First-principles data

Ba2SrRuO6 in I4/m, no. 87; HISS (remark: not the ground state); largest spin moment on one atom 1.233 μB
beta-arsenic telluride, (0001) biaxial strain, ε = -0.8%; r2SCAN+D3(BJ); calculated smallest direct gap 0.353 eV [expt.: unstrained As2Te3 (monoclinic, C2/m): band gap = 1.0 eV (0 K)]